Computed values

| crystal | space group | system | functional | typical distance from Ni to the nearest Ni [Å] | typical distance from Ni to the nearest Ru [Å] | typical distance from Ru to the nearest Ru [Å] |
|---|---|---|---|---|---|---|
| Ru | P63/mmc | randomly placed Ni atoms on Ru sites, 12.0 per 100 lattice sites | DFT (PBEsol) | 2.63 | 2.58 | 2.60 |